HSE06@PBE run on 4H-SiC (P63mc), +1.5% biaxial strain in the (0001) plane, other dimensions held finished: calculated band gap = 3.16 eV; vs experimental value: unstrained SiC (4H, P63mc): band gap 3.3 eV (indirect)
PBE0@PBE run on yttrium orthoaluminate (YAlO3) (#12) finished: calculated band gap = 6.59 eV
PBE0 run on ordered Si0.5Ge0.5 (#187), biaxially strained by +0.8% in the (0001) plane finished: calculated band gap = 1.64 eV; vs experimental value: Si0.5Ge0.5 (alloy, amorphous): optical gap 1.43 eV (film, hydrogenated a-Si,Ge:H, about 50 at.% Ge, magnetron sputtered, Tauc plot)
HSE03 run on Cu2InAlO4 (P-3m1), +3.6% uniaxial strain along [1-100] finished: calculated band gap = 1.69 eV
LDA run on BST50 (BaSrTi2O6) (#123), biaxially strained by +0.75% in the (001) plane finished: calculated band gap = 1.71 eV; vs experimental value: Ba0.5Sr0.5TiO3 (alloy, Pm-3m): optical gap 3.2 eV (film, spin-coated at 8000 rpm on Si, annealed at 850 C, Tauc plot from reflectance)
PBE run on TiPtSi (#62), biaxially strained by +2.4% in the (100) plane finished: calculated band gap = 0.00 eV
HSE06@PBE run on ZnTe (P6422) finished: calculated band gap = 1.28 eV; vs experimental value: ZnTe (F-43m): band gap 2.2 eV (approximate)
PBEsol run on Zr2WVO8 (#65), biaxially strained by -1.5% in the (001) plane finished: calculated band gap = 0.00 eV
PBE run on AsSb3Se2Te4 (#6) finished: calculated band gap = 0.19 eV
GW (G₀W₀@PBE) run on Li2ClF (#123), -1.5% uniaxial strain parallel to [100] finished: calculated band gap = 9.66 eV
HSE06@PBE run on ordered Ga0.8Al0.2P (#44), biaxially strained by -1.2% in the (001) plane finished: calculated band gap = 2.17 eV
LDA run on zinc-blende gallium antimonide (remark: doubtful: the gap is so narrow that the bands may be crossed or inverted) finished: calculated band gap = 0.13 eV; vs experimental value: band gap 0.68 eV (sphalerite, 298 K)
PBE0@PBE run on β-Pb3P2O8 (R-3m) finished: calculated band gap = 5.34 eV
HSE06+D3(BJ) run on ordered AlP0.5As0.5 (#156) finished: calculated band gap = 2.41 eV
AM05+SOC run on zinc-blende cadmium sulfide finished: calculated band gap = 1.13 eV; vs experimental value: band gap 2.41 eV (cubic)
HSE03 run on In2Ga2AlSb5 (#160) finished: calculated band gap = 0.00 eV
PBE run on Li4Au2SnPb (#160) finished: calculated band gap = 0.00 eV
rev-vdW-DF2 run on Ge2C3 (#160), constrained to the Si2C3 lattice finished: calculated band gap = 0.00 eV
HSE06@PBE run on germanium carbide (GeC) (#194) finished: calculated band gap = 0.66 eV
PBE run on BaSrTi2S6 (P-6m2) finished: calculated band gap = 0.00 eV
PBE run on Hf2Pt3Se10 (#164), constrained to the Ti2Pt3Se10 lattice finished: calculated band gap = 0.00 eV
PBEsol run on GdPtHgZn (F-43m) finished: calculated band gap = 0.00 eV
vdW-DF-cx run on indium oxybromide (InOBr) (#59), +1.5% uniaxial strain parallel to [010] finished: calculated band gap = 1.89 eV
HSE06@PBE run on MoSeTe (#160) finished: calculated band gap = 0.97 eV
GLLB-SC run on KGaSe2 (I-42d), +1.6% biaxial strain in the (001) plane finished: calculated band gap = 3.11 eV
PBE run on PbCdS2 (#166), constrained to the PbHgS2 lattice finished: calculated band gap = 0.88 eV
revPBE run on CsLaMoO5 (#129) finished: calculated band gap = 3.06 eV
TPSS run on ordered Hf0.5Ti0.5O2 (#115) finished: calculated band gap = 2.45 eV; vs experimental value: Hf0.5Ti0.5O2 (orthorhombic, Pbcn): optical gap 3.42 eV (nanostructure, nanocrystalline sputtered film, allowed indirect transition, optical transmission)
PBE run on BaZnSe2 (#156), under 1 GPa finished: calculated band gap = 0.59 eV
LDA run on GaAl2As3 (P3m1) finished: calculated band gap = 1.13 eV
GFN1-xTB (tight binding) run on TaNbW2S8 (Cmmm) finished: calculated band gap = 0.00 eV
LDA run on Li2NiZrO4 (#12) finished: calculated band gap = 0.82 eV